- amorphous In-Zn oxide (In:Zn = 5:1), O atom (of a hydroxyl; neighbours In at 2.16 Å (which has 6 O), In at 2.25 Å (5 O); H at 0.981 Å; 0.98 Å from the defect) at interstitial H (charge +1; as a hydroxyl; nearest metals In at 2.6 Å, In at 2.6 Å, In at 2.6 Å, In at 2.8 Å and In at 3.4 Å): r²SCAN ΔSCF (remark: a learned potential made the glass; without the cell's charged background, about 0.2 eV higher per unit of positive charge) ΔBE(O 1s) relative to the O mean in the defect-free film 1.29 eV